Simulation summary

Ce2O2Se in P-3m1
functional: r²SCAN
mean electron effective mass: 5.40 electron masses